Task: estimate the r²SCAN+rVV10 result for scandium sesquitelluride (Sc2Te3) in Fddd, orthorhombic.
Answer: Pugh's ratio B/G 1.48, longitudinal sound velocity 3.86 km/s, sound velocity vT (shear mode) 2.30 km/s, Debye-averaged speed of sound 2.55 km/s, ΘD 245 K and theoretical minimum κL 0.49 W/mK